DFT results

Task: estimate the r2SCAN meta-GGA result for TaN (P6̄m2) (WC structure, sheared on the (101̄0) plane in the [1̄21̄0] direction, all other stresses zero) (remark: this method missed its lab check).
Answer: ideal shear strength τ_max (first peak of true stress vs. strain) 45.2 GPa and τ_ideal/G 0.197